1. bixbyite In2O3 (Ia-3), As on O's site, charge +1, As relaxed off the site, no free-carrier scattering, 1e20 defects/cm³: HSE06 (partly with r2SCAN force constants) + T-matrix and Boltzmann transport (remark: the same calculation in r2SCAN missed its lab check on dopants that give free carriers) lattice thermal conductivity at room temperature with defect scattering from the mass difference only 12.5 W/m-K
2. diamond (carbon), interstitial fluorine (F_i), neutral, 1 unpaired electron: PBEsol (partly with r2SCAN force constants) + T-matrix and Boltzmann transport (remark: the same calculation in r2SCAN missed its lab check; leaves out scattering by the defect's spin or reorientation; from a small supercell, whose images affect the defect strongly; rough, as an atom is too loosely held to be harmonic) lattice heat conductivity for 1 × 10¹⁷ defects per cubic centimetre at room temperature 2310 W/m-K, phonon heat conductivity for 1 × 10¹⁸ defects per cubic centimetre at room temperature 2240 W/m-K, κ_L at room temperature with 1 × 10¹⁹ defects/cm³ 1820 W/m-K, lattice thermal conductivity κ_L (300 K, 1e20 defects/cm³) 829 W/m-K, κ_lat(300 K) at a defect concentration of 1×10²¹ cm⁻³ 211 W/m-K
3. aluminium antimonide, substitutional germanium on the antimony site (Ge_Sb), charge -1, no free-carrier scattering: r2SCAN + T-matrix and Boltzmann transport (remark: this method missed its lab check on dopants that give free carriers; the defect's scattering is probably a little low) lattice heat conductivity for 1 × 10¹⁷ defects per cubic centimetre at room temperature 62.8 W/m-K, phonon heat conductivity for 1 × 10¹⁸ defects per cubic centimetre at room temperature 62.3 W/m-K, κ_L at room temperature with 1 × 10¹⁹ defects/cm³ 58.1 W/m-K, lattice thermal conductivity κ_L (300 K, 1e20 defects/cm³) 41.7 W/m-K, κ_lat(300 K) at a defect concentration of 1×10²¹ cm⁻³ 19.4 W/m-K
4. 3C-carborundum, substitutional gallium on the carbon site (Ga_C), charge +2, 3 unpaired electrons, no free-carrier scattering: PBEsol (partly with r2SCAN force constants) + T-matrix and Boltzmann transport (remark: the same calculation in r2SCAN missed its lab check on dopants that give free carriers; the defect's scattering is probably a little low; leaves out scattering by the defect's spin or reorientation; may not be converged in the phonon mesh; rough, as it's largely extrapolated to long waves; from a small supercell, whose images affect the defect strongly) κ_lat(300 K) at a defect concentration of 1×10²¹ cm⁻³ 68.2 W/m-K
5. gallium(III) phosphide, substitutional tin on the phosphorus site (Sn_P), charge -1, no free-carrier scattering, 1e20 defects/cm³: HSE06 (partly with r2SCAN force constants) + T-matrix and Boltzmann transport (remark: the same calculation in r2SCAN missed its lab check on dopants that give free carriers; the defect's scattering is probably a little low) κ_L (300 K, defect IFC perturbation only) 74.7 W/m-K
6. IGZO (R3m), O vacancy, ordered model, (1 Ga + 3 In)-coordinated O site, neutral, averaged over directions: PBEsol (partly with r2SCAN force constants) + T-matrix and Boltzmann transport (remark: the same calculation in r2SCAN missed its lab check; the real, disordered material conducts heat much less well; a lower structure may have been missed; this charge state may not be the stable one) lattice heat conductivity for 1 × 10¹⁷ defects per cubic centimetre at room temperature 23.2 W/m-K, phonon heat conductivity for 1 × 10¹⁸ defects per cubic centimetre at room temperature 22.9 W/m-K, κ_L at room temperature with 1 × 10¹⁹ defects/cm³ 21.3 W/m-K, lattice thermal conductivity κ_L (300 K, 1e20 defects/cm³) 16.1 W/m-K, κ_lat(300 K) at a defect concentration of 1×10²¹ cm⁻³ 8.55 W/m-K
7. sapphire (aluminium oxide), interstitial copper (Cu_i), charge +1, no free-carrier scattering, averaged over directions: PBEsol (partly with r2SCAN force constants) + T-matrix and Boltzmann transport (remark: the same calculation in r2SCAN missed its lab check on dopants that give free carriers; the defect's scattering is probably a little low; rough, as an atom is too loosely held to be harmonic) lattice heat conductivity for 1 × 10¹⁷ defects per cubic centimetre at room temperature 36.4 W/m-K, phonon heat conductivity for 1 × 10¹⁸ defects per cubic centimetre at room temperature 36.3 W/m-K, κ_L at room temperature with 1 × 10¹⁹ defects/cm³ 35.3 W/m-K, lattice thermal conductivity κ_L (300 K, 1e20 defects/cm³) 28.9 W/m-K, κ_lat(300 K) at a defect concentration of 1×10²¹ cm⁻³ 15.4 W/m-K
8. boron nitride (F-43m), substitutional arsenic on the nitrogen site (As_N), charge +2, no free-carrier scattering, 1e20 defects/cm³: HSE06 (partly with r2SCAN force constants) + T-matrix and Boltzmann transport (remark: the same calculation in r2SCAN missed its lab check on dopants that give free carriers; rough, as its electronic state depends on the k-points; the force constants are rough) lattice thermal conductivity at room temperature with defect scattering from the mass difference only 371 W/m-K